Compound	Space group	Case	Theory	Remark	Radial force constant for the 8th shortest Cr–C contact (counting C atoms neighbouring Cr or its unrelaxed site) [eV/Å²]	Radial force constant for the 9th shortest Cr–C contact (counting C atoms neighbouring Cr or its unrelaxed site) [eV/Å²]	Radial force constant for the 10th shortest Cr–C contact (counting C atoms neighbouring Cr or its unrelaxed site) [eV/Å²]
C	Fd-3m	Cr interstitial (Cr(i)), charge-neutral	GGA-PBEsol	its small supercell probably lowers the symmetry; from a small supercell, whose images affect the defect strongly; rough, as a distortion around the defect is nearly unstable	14.8	13.5	14.2